{"formula": "amorphous SiO2 with 4.1 OH per nm²", "case": "band of the Si-O stretch of O bonded to Hf and Si (one mode per cell) at the reacting site before the step O-H* + O-HfCl3* → (O)2HfCl2* + HCl (earlier: HfCl4 binds at O-H and loses Cl as HCl), 1.5 nm² cell", "xc": "GGA-PBEsol", "remark": "such values missed their lab check in r2SCAN+rVV10; one small patch, and a learned potential made the glass", "harmonic wavenumber [cm-1]": 1056}
{"formula": "β-Si3N4(0001) with NH2 and NH coverages of 6.0 and 6.0 nm⁻²", "case": "band of the twist of NH2 bonded to two Si (mixed with the Mo-N stretch of N bonded to Mo and Si; one mode per cell) at the reacting site after the step N-MoF5* + NH3 → N-MoF4(NH2)* + HF (earlier: MoF6 binds at N-H and loses F as HF; one surface proton had also moved), 1.5 nm² cell", "xc": "rev-vdW-DF2", "remark": "such values missed their lab check in r2SCAN+rVV10; the product may have lower forms", "harmonic wavenumber [cm-1]": 1110}
{"formula": "4H-silicon carbide", "sg": "P63mc", "case": "C on the Si site paired with a F-for-C substitution, 4H polytype, charge +2, Cs symmetry, local vibrational mode: the highest of 3, mostly of atoms other than the defect's C and F, in a phonon gap", "xc": "PBEsol at r2SCAN's lattice", "remark": "its lab check passed, but had no case like this", "harmonic wavenumber [cm-1]": 706}
{"formula": "otherwise clean Si(001)-2×1", "case": "band of the C-H stretch of CH bonded to three Si (one mode per cell) at the reacting site before the step Cl* + H* → HCl(g) (at neighbouring atoms of two dimers in one row (Si-Cl and C-H)), 2.4 nm² cell", "xc": "GGA-PBEsol", "harmonic wavenumber [cm-1]": 2945}
{"formula": "α-tin monoxide", "case": "interstitial H atom paired with an interstitial H atom, charge +2, C1 symmetry, local vibrational mode: the highest of 6, mainly a stretch of O-H", "xc": "HSE06 at r2SCAN's lattice", "remark": "the structure may be metastable in r2SCAN", "harmonic wavenumber [cm-1]": 3491}
{"formula": "c-indium oxide", "case": "Mo-for-In substitution paired with a N-for-O substitution, charge +2, C1 symmetry, local vibrational mode: the highest of 4 found about its light atoms, mainly a stretch of Mo-N", "xc": "PBEsol at r2SCAN's lattice", "remark": "its lab check passed, but had no case like this", "harmonic wavenumber [cm-1]": 889}
{"formula": "bare wurtzite ZnO(10-10)", "case": "band of the Mo-O stretch of O bonded to Mo and Zn (one mode per cell) at the reacting site after the step MoO2Cl2 → MoO2Cl* + Cl*, 1.3 nm² cell", "xc": "GGA-PBEsol", "remark": "such values missed their lab check in r2SCAN+rVV10; the product may have lower forms", "harmonic wavenumber [cm-1]": 851}
{"formula": "Ge(100)-(2×1), with one OH and one H on each dimer, and every OH on the same side of the row", "case": "gain peak (mostly the bend of OH bonded to Ge) in the infrared difference spectrum (after less before, reacting groups only, field normal to the surface, 20 cm-1 line width) of the step O-H* + Hf(NMe2)4 → O-Hf(NMe2)3* + HNMe2, 1.3 nm² cell", "xc": "r2SCAN+rVV10", "remark": "the product may have lower forms", "harmonic wavenumber [cm-1]": 1133}
{"formula": "bare Al(111)", "case": "band of the skeletal bend at C bonded to Al and O (mixed with the skeletal bend at Al bonded to 9 Al and C; motion of the slab's own bonds; one mode per cell) at the reacting site after the step Mo(CO)6 → Mo(CO)5* + CO*, 1.1 nm² cell", "xc": "rev-vdW-DF2", "remark": "such values missed their lab check in r2SCAN+rVV10; the product may have lower forms", "harmonic wavenumber [cm-1]": 274}
{"formula": "wurtzite AlN", "sg": "P63mc", "case": "Ti on Al's site next to interstitial H, charge -1, Cs symmetry, local vibrational mode: the 2nd highest of 3", "xc": "PBEsol at r2SCAN's lattice", "harmonic wavenumber [cm-1]": 1499}
{"formula": "Ir(111) with no preadsorbed species", "case": "band of the C-H stretch of CH3 bonded to N (the lower in wavenumber of 2 such; 3 modes per cell) at the reacting site after the step Hf(NMe2)4 → Hf(NMe2)3* + NMe2*, 1.0 nm² cell", "xc": "r2SCAN+rVV10", "remark": "such values missed their lab check in r2SCAN+rVV10; the product may have lower forms", "harmonic wavenumber (intensity-weighted mean) [cm-1]": 2882, "anharmonic wavenumber (Morse estimate) [cm-1]": 2751, "harmonic wavenumber with D in place of H [cm-1]": 2079}
{"formula": "rutile germanium dioxide", "case": "Si-for-Ge substitution paired with an interstitial H atom, charge +1, Cs symmetry, local vibrational mode: the 3rd highest of 4, a bend or wag of H across its bond to O", "xc": "r2SCAN meta-GGA", "harmonic wavenumber [cm-1]": 960, "harmonic wavenumber (¹⁸O in place of ¹⁶O at an O 0.99 Å from the defect's H) [cm-1]": 956}
{"formula": "Ru(0001) with no preadsorbed species", "case": "band of the rock of CH3 bonded to C (mixed with the twist of CH2 bonded to C and Zn; the highest in wavenumber of 4 such; one mode per cell) at the reacting site after the step ZnEt2 → ZnEt* + Et*, 1.0 nm² cell", "xc": "GGA-PBEsol", "remark": "such values missed their lab check in r2SCAN+rVV10; the product may have lower forms", "harmonic wavenumber [cm-1]": 1187}
{"formula": "wurtzite gallium nitride", "case": "S-for-N substitution paired with a Zn-for-Ga substitution, charge 0, Cs symmetry, local vibrational mode: the 2nd highest of 3, in a phonon gap", "xc": "r2SCAN meta-GGA", "remark": "its lab check passed, but had no case like this", "harmonic wavenumber [cm-1]": 415, "harmonic wavenumber (³⁴S in place of ³²S at the defect's S) [cm-1]": 405}
{"formula": "A-lanthanum oxide", "case": "Al-for-La substitution paired with a Ge-for-La substitution, charge -1, C1 but nearly Cs symmetry, local vibrational mode: the 3rd highest of 4, mainly a stretch of O-Al", "xc": "HSE06 at r2SCAN's lattice", "remark": "its lab check passed, but had no case like this", "harmonic wavenumber [cm-1]": 655}
{"formula": "zinc-blende gallium arsenide", "sg": "F-43m", "case": "B-for-Ga substitution paired with an O-for-As substitution, charge -1, Cs symmetry, local vibrational mode: the 4th highest of 4", "xc": "r2SCAN meta-GGA", "harmonic wavenumber [cm-1]": 377, "harmonic wavenumber (¹⁰B in place of ¹¹B at the defect's B) [cm-1]": 387, "harmonic wavenumber (¹⁸O in place of ¹⁶O at the defect's O) [cm-1]": 371}